Computed values

In2AlP2As(100) slab [Imm2], 8.3 Å film by rev-vdW-DF2 (remark: doubtful: it includes the strain energy of another functional's geometry) => E_surf 0.76 J/m²
TiPtSiGe(010) slab [Pmc2_1], 19.6 Å film by PET-OMAD-S (machine-learned potential) => E_surf 1.62 J/m²